Calculated properties

amorphous oxide of Ga and Zn in the atomic ratio 2:1, Ga atom (with a share of the trapped electrons; neighbours O at 1.88 and 2.14 Å; H at 1.61 Å; nearest metal Zn at 2.46 Å; 1.19 Å from the defect) at an O vacancy with one H 2.2 Å away (charge -1; as H on metal; the missing O was bonded to 2 Ga and 1 Zn; the metals nearest to the vacant site are Ga at 1.2 Å, Zn at 1.9 Å, Ga at 2.4 Å, Ga at 2.7 Å and Zn at 3.1 Å) | LAK ΔSCF on r²SCAN geometries (remark: not checked against measurements; a learned potential made the glass; metals trap two of the electrons; without the cell's charged background, about 0.2 eV higher per unit of positive charge) | ΔBE(Ga 2p) relative to the Ga mean in the defect-free film -0.58 eV
non-crystalline Ru₆₀Si₁₅O₂₅, melt-quenched | LDA on PBEsol geometries (remark: its elements have begun to separate, so it may depend on the cell's size; not fully relaxed; a learned potential made the glass) | N(EF) 0.69 states/(eV atom)
aqueous Mo–N bond cleavage by H2O in MoO₂(OH)-NHMoO₂OH (oxidized Mo nitride surface cluster), 3 further explicit waters, in pure water, hydrolysis | LC-ωPBE-D3(BJ)/SMD//B3LYP-D4 (remark: this method missed its lab check; the change with temperature is unreliable; the metal has fewer neighbors than in many solids, so may react far more easily than its film; the metal may hold too few waters; ωB97M-V's barriers on metals are below measured ones; forms with a further bridge, which can be much lower, were left out) | base-10 logarithm of the per-bond Eyring rate (s⁻¹) in neat water at 80 °C 9.3 | base-10 logarithm of the per-bond Eyring rate (s⁻¹) in neat water at 160 °C 10.0
gaseous TeCl(NiPr2), name: chloro(diisopropylamido)tellurium | ωB97M-V//ωB97X-D3(BJ) (remark: the ion is at best metastable) | ΔE for cation relaxation from the neutral equilibrium structure -0.46 eV